cubic CuAu3In8 (space group Pm-3m) by LDA (remark: doubtful: it includes the strain energy of another functional's geometry) → energy of mixing from AuIn2 and CuIn2 in the Fm-3m structure -0.637 meV/atom